Computed values

formula, system, theory, remark, adsorption energy of the reacted state relative to the gas-phase molecule (negative if exothermic) [eV]
"ClF3 adsorbed on chlorinated monoclinic HfO2(-111), with 2.3 terminal Cl and 6.9 bridging Cl per nm²", "coverage 0.76 per nm², reacted: split into F2Cl2 (with Cl from the surface, on Hf) and F (on Hf), 1 Cl-F bond opened", rev-vdW-DF2//r2SCAN+rVV10, not checked against measurements; other products may be lower, -1.39
"O2 on SH/H-terminated Ge(100)-(2×1), one of each per dimer, with the SH groups all on one side of the dimer row", "coverage 0.78 per nm², reacted: 2 of its O on 1 Ge, inserted into a surface bond, and in the surface 1 Ge-Ge bond opened", RPBE-D3//r2SCAN+rVV10, not checked against measurements; other products may be lower, -1.11